[r2SCAN] Sc at the Σ5 (210)[001] symmetric tilt grain boundary in fcc Ir, substituting on the most open Ir site, one solute atom per 0.83 nm² (remark: this method missed its lab check): segregation energy from a substitutional site in bulk Ir (negative if bound) = -0.77 eV